Formula; Case; Functional; Remark; Result
As dangling bond (backed by two Ga) with added SH near the interface of Al2O3 on As-terminated GaAs(001); top interface Al2O3/GaAs(001) with As termination, no. 1, 0.7 Å on the GaAs side; HISS; "one site in one model; one charge is only metastable; a lower structure may be missing; the passivant also bonds to other atoms; the passivant doesn't stay bonded at the defect; the defect moves or rebonds away from this site; the same calculation in HSE06 missed its lab check"; trap energy E_T − E_V for the +2/0 transition, with respect to the GaAs valence band -0.21 eV
Ga-on-As substitution close to the HfO2/GaAs(110) heterointerface; 3.1 Å from interface 1 toward the GaAs bulk, top (110) GaAs/HfO2 boundary, bonds to 4 Ga; HSE06; "one site in one model; a metastable level; includes a wider rearrangement of the stack; not converged with the cell's size; this method missed its lab check"; "trap energy E_T − E_V for the +2/+1 transition, with respect to the GaAs valence band 0.24 eV; E_CBM(GaAs) − ε(+2/+1) 1.01 eV; E_t − E_v (+2/+1), a-HfO2 3.69 eV; (+2/+1) charge transition level below the CBM of amorphous HfO2 1.86 eV"